First-principles data

HSE06 (partly with r2SCAN force constants) + T-matrix and Boltzmann transport gives a Ba-on-Si substitution in 3C-SiC (No. 216) (charge +2, 4 unpaired electrons, no free-carrier scattering, 1e20 defects/cm³) (remark: the same calculation in r2SCAN missed its lab check on dopants that give free carriers; the defect's scattering is probably a little low; leaves out scattering by the defect's spin or reorientation; may not be converged in the phonon mesh) a lattice thermal conductivity κL at 200 K of 207 W m⁻¹ K⁻¹, a lattice thermal conductivity κL at 400 K of 149 W m⁻¹ K⁻¹ and a lattice thermal conductivity κL at 600 K of 115 W m⁻¹ K⁻¹.